Computed values

Within r2SCAN meta-GGA, the (2 1 0) surface of Fe2CoGa (F-43m, #216) is found to have a specific surface energy of 2.1 J m⁻².

double perovskite Sr2AlSbO6 was studied in r2SCAN meta-GGA, where its ρ equals 5.94 g/cm3, its decomposition energy ΔE_d (compound minus competing phases) equals -28 meV per atom and its cohesive energy of the solid equals 5.46 eV atom⁻¹.

Mg2FeO4 (Cmmm) (temperature: 300, mass of: Fe, mass: 24.3) was studied in Boltzmann equation in r2SCAN+U, with Fe's mass set to 24.3 (remark: without scattering by spins), where its κ_l,avg (300 K, BTE, r2SCAN+U, mass of one element modified) equals 22.39 W/m·K, its largest principal value of the r2SCAN+U BTE lattice thermal conductivity tensor at 300 K after mass substitution on one element equals 36.19 W/m·K, its κ_lat along the lowest-conductivity axis (T = 300 K, BTE, r²SCAN+U, mass of one atomic species changed) equals 14.85 W/m·K, its lattice thermal conductivity anisotropy ratio κ_max/κ_min at 300 K (BTE, r2SCAN+U, one element's mass changed) equals 2.44, its directionally averaged lattice thermal conductivity of the isotopically pure crystal at 300 K from the Boltzmann transport equation using r²SCAN+U, with an altered atomic mass for one element equals 23.40 W/m·K and its κ_L along a at 300 K (r2SCAN+U BTE, one element's mass changed) equals 16.13 W/m·K.

Sc2Ni2Tl (P4/mbm, #127) was studied in r2SCAN meta-GGA, where its ρ equals 8.02 g/cm3, its decomposition energy ΔE_d (compound minus competing phases) equals 28 meV per atom, its cohesive energy of the solid equals 4.31 eV atom⁻¹ and its total density of states (TDOS) at E_F equals 0.49 per eV per atom.